DFT results

Pd3Bi2As2 (space group P21/c)
functional: r2SCAN
calculated bandgap: 0.0 eV

RbAsBrF3 (space group P-1)
functional: HSE06
calculated bandgap: 5.2 eV

GaGeO3 (space group P-31m)
functional: GW (G0W0@r2SCAN)
calculated bandgap: 4.8 eV

Hf2Al3Ge3 (space group P-4m2)
functional: r2SCAN
calculated bandgap: 0.0 eV